Formula	Symmetry	Method	Remark	Enthalpy of mixing ΔH_mix from the R3̄m end members Hf₂AlN and Hf₂AlC [meV per atom]
monoclinic Hf₆Al₃CN₂	C2/m, monoclinic	r2SCAN	doubtful	-22.21